DFT results

## rhombohedral GaNiO6SiSn (No. 146)
vdW-DF2 results
remark: doubtful: the cell and its end members may not have kept one structure
mixing energy relative to NiGaSi2O6 and NiGaSn2O6 in the R3 structure: 61.80 meV atom⁻¹